First-principles data

Formula & Symmetry & Functional & Energy of formation [eV per atom] \\
\hline
YPdP & P6$_3$/mmc & r²SCAN & -1.38 \\
Li$_3$CuZn$_5$ & P$\bar{3}$m1 & r²SCAN & -0.17 \\